First-principles data

## a-InGaZnO4 cooled at a rate of 3 × 10¹² K/s, O atom (neighbours Zn at 1.87 Å (which has 4 O), Zn at 1.93 Å (4 O), In at 2.07 Å (5 O)), pristine structure from quench run 1, 1 eV line broadening, absolute energy scale set by the measured peak of ZnO
LAK with a full core hole on r²SCAN geometries results
remark: not checked against measurements; a learned potential made the glass
absolute height of the 1st of 3 peaks in the oxygen K-edge absorption spectrum: 0.73 Mb
oxygen K-edge photoabsorption cross section at peak 2 of 3: 0.90 Mb
O K-edge XANES peak cross-section (peak 3 of 3): 0.80 Mb